Calculated properties

r²SCAN+rVV10 run on isolated Ru adatom on Ru(0001) carrying one I atom per four surface atoms (remark: functionals disagree on its spin; the slab's magnetism may be an artefact; the added element's arrangement is assumed) finished: adatom–Ru bond length (shortest) at the lowest-barrier diffusion transition state = 2.43 Å, hTS of the easiest hop (zero at the clean surface's outermost atom) = -0.26 Å, net Bader charge at the saddle point of the lowest-energy hopping path = 0.15 e, unsigned Hirshfeld spin moment of the adatom in the transition state for the easiest hop = 1.86 Bohr magnetons